With r2SCAN, we obtain for CaLa2GeO6 in R-3 a band center of the strongest IR absorption of 370 1/cm, an integrated intensity of the strongest infrared absorption band of 3570 km/mol, an IR intensity summed over all modes of 8651 km/mol and an ωLO,max of 663 1/cm.
With r2SCAN, we obtain for Mg4As2O in I4/mmm a band center of the strongest IR absorption of 130 1/cm, an integrated intensity of the strongest infrared absorption band of 1332 km/mol, an IR intensity summed over all modes of 5422 km/mol and an ωLO,max of 560 1/cm.